First-principles data

1. orthorhombic AuPd3In2 (space group Amm2): r2SCAN+SOC volume 17 Å³/atom
2. TaRh2Al3 (space group P4mm): GGA-PBEsol lowest optical phonon at the zone centre (negative if imaginary) 107.9 cm⁻¹, resistivity from phonons at 300 K (in the basal plane) 56.10 μΩ cm, resistivity from phonons at 300 K (along c) 56.30 μΩ cm, electron-phonon coupling constant λ 0.508, electrons' mean free path at 300 K 6.646 nm
3. Ta8Ni3C (space group P422), on the lattice of Ta8Si3C: GGA-PBEsol calculated band gap 0.0 eV
4. tetragonal MgSc2Ni (space group P4/mmm): HSE calculated band gap 0.0 eV
5. tetragonal InGa4Sb5 (space group I-4): r²SCAN (remark: without LO-TO splitting) top optical phonon 218 cm-1
6. trigonal InGaPSb (space group P3m1), -1% biaxial strain in the (0001) plane: PET-OMat-S (machine-learned potential) energy relative to the unstrained cell 1.281 meV/atom, mean in-plane stress, positive in tension -0.709 GPa
7. trigonal Ga5AlP4As2 (space group P3m1), -2% uniaxial strain along [11-20]: GGA-PBEsol energy relative to the unstrained cell 3.245 meV/atom, uniaxial stress, positive in tension -2.479 GPa
8. rhombohedral In3GaP3As (space group R3m): HSEsol volume 24 Å³/atom
9. Cu3AgCl4 (space group I-42m), +1.6% biaxial strain in the (001) plane, other dimensions held: GGA-PBEsol (remark: without LO-TO splitting) top optical phonon 238 cm-1
10. tetragonal Ti4Cr4CN3 (space group I4mm): r²SCAN volume 10 Å³/atom
11. monoclinic BaHfP2 (space group C2/m): GGA-PBEsol density of states within about 0.4 eV of the Fermi level 0.222 states/eV per atom
12. CaCo3B (space group Pm-3m): r²SCAN net moment 0.8 μB/atom
13. orthorhombic Sr4SSe3 (space group Pmmm): GGA-PBEsol transverse speed of sound in a polycrystal 2.619 km/s, elastic Debye temperature 281.4 K
14. 2H-CuAlO2: r²SCAN lowest optical phonon at the zone centre (negative if imaginary) 76.87 cm⁻¹, mean lattice thermal conductivity at 300 K 65.41 W/(m K), lattice thermal conductivity across the c axis at 300 K 58.06 W/(m K), lattice thermal conductivity along the c axis at 300 K 80.09 W/(m K), mean lattice thermal conductivity at 300 K with a single isotope of each element 66.42 W/(m K); vs expt.: CuAlO2 (delafossite, R-3m): thermal conductivity = 3.5 W/(m K) (298 K, bulk material), thermal conductivity = 3.5 W/(m K) (298 K)
15. tetragonal MgCd4Te5 (space group I-4m2), -1% biaxial strain in the (001) plane: HSE calculated smallest direct gap 1.795 eV, energy relative to the unstrained cell 0.919 meV/atom, mean in-plane stress, positive in tension -0.424 GPa
16. orthorhombic NbVNi2 (space group Imma): r2SCAN+rVV10 volume 13 Å³/atom
17. orthorhombic Ta5W (space group Cmmm): HSE energy of formation 0.0 eV/atom
18. Zr2InN (space group P63/mmc), +2% biaxial strain in the (11-20) plane: r²SCAN volume 18 Å³/atom
19. orthorhombic Hf2Ti2CN3 (space group Pmmm): OFR2 calculated band gap 0.0 eV
20. cubic TiTa2Ru (space group F-43m), at 9 GPa: N12 volume 15 Å³/atom
21. In3AlP2As2 (space group P3m1): RS-DDH+SOC calculated smallest direct gap 0.920 eV
22. tetragonal W2Nb2GeSi7 (space group P4mm): GGA-PBEsol bulk modulus 202 GPa
23. monoclinic W4SeS3Te4 (space group Cm): HSE06+D3(BJ) volume 21 Å³/atom
24. hexagonal Hf4Al3 (space group P6/mmm): TM density of states within about 0.2 eV of the Fermi level 0.399 states/eV per atom